Cu2PdSi (I-4m2, no. 119) by r2SCAN meta-GGA -> Cu 3d PDOS at E_F (states/eV/Cu atom) 0.14, Pd 4d PDOS at E_F (states/eV/Pd atom) 0.25, Si 3p PDOS at E_F (states/eV/Si atom) 0.53
WMnPt6 (P4/mmm, no. 123) by r2SCAN meta-GGA -> W 5d PDOS at E_F (states/eV/W atom) 1.38, Mn 3d PDOS at E_F (states/eV/Mn atom) 0.036, Pt 5d PDOS at E_F (states/eV/Pt atom) 0.41
Rb3NaMn2Br9 (P-3m1, no. 164) by r²SCAN+U+rVV10 -> Mn 3d PDOS at E_F (states/eV/Mn atom) 0.24, Br 4p PDOS at E_F (states/eV/Br atom) 0.16
Ca2Ni3Ge2 (Pmma) by r2SCAN meta-GGA -> Ca 3d PDOS at E_F (states/eV/Ca atom) 0.26, Ni 3d PDOS at E_F (states/eV/Ni atom) 0.68, Ge 4s PDOS at E_F (states/eV/Ge atom) 0.017, Ge 4p PDOS at E_F (states/eV/Ge atom) 0.45
Sc6Mg5Tl (Cmmm, no. 65) by r2SCAN meta-GGA -> Sc 3d PDOS at E_F (states/eV/Sc atom) 1.25, Tl 6s PDOS at E_F (states/eV/Tl atom) 0.009, Tl 6p PDOS at E_F (states/eV/Tl atom) 0.22
Mn3N2 (R-3c, no. 167) by r2SCAN meta-GGA -> Mn 3d PDOS at E_F (states/eV/Mn atom) 0.30, N 2p PDOS at E_F (states/eV/N atom) 0.15
NiAg2Zn5 (I4/mmm, no. 139) by r2SCAN meta-GGA -> Ni 3d PDOS at E_F (states/eV/Ni atom) 0.56, Ag 4d PDOS at E_F (states/eV/Ag atom) 0.035, Zn 3d PDOS at E_F (states/eV/Zn atom) 0.006
Sc5Co2PdIn2 (P4/mbm) by r2SCAN meta-GGA -> Sc 3d PDOS at E_F (states/eV/Sc atom) 0.61, Co 3d PDOS at E_F (states/eV/Co atom) 0.41, Pd 4d PDOS at E_F (states/eV/Pd atom) 0.077, In 5s PDOS at E_F (states/eV/In atom) 0.040, In 5p PDOS at E_F (states/eV/In atom) 0.26
NiRh9Ir2 (P4/mmm) by r2SCAN meta-GGA -> Ni 3d PDOS at E_F (states/eV/Ni atom) 1.07, Rh 4d PDOS at E_F (states/eV/Rh atom) 1.05, Ir 5d PDOS at E_F (states/eV/Ir atom) 1.08
Ti3Ni2Cu3 (P-62m, no. 189) by r2SCAN meta-GGA -> Ti 3d PDOS at E_F (states/eV/Ti atom) 0.86, Ni 3d PDOS at E_F (states/eV/Ni atom) 0.22, Cu 3d PDOS at E_F (states/eV/Cu atom) 0.091
Rh2SnSb (Pmn21, no. 31) by r2SCAN meta-GGA -> Rh 4d PDOS at E_F (states/eV/Rh atom) 0.17, Sn 5s PDOS at E_F (states/eV/Sn atom) 0.020, Sn 5p PDOS at E_F (states/eV/Sn atom) 0.11, Sb 5s PDOS at E_F (states/eV/Sb atom) 0.022, Sb 5p PDOS at E_F (states/eV/Sb atom) 0.14
Na3Au2Sn4 (C2/m, no. 12) by r2SCAN meta-GGA -> Au 5d PDOS at E_F (states/eV/Au atom) 0.059, Sn 5s PDOS at E_F (states/eV/Sn atom) 0.039, Sn 5p PDOS at E_F (states/eV/Sn atom) 0.31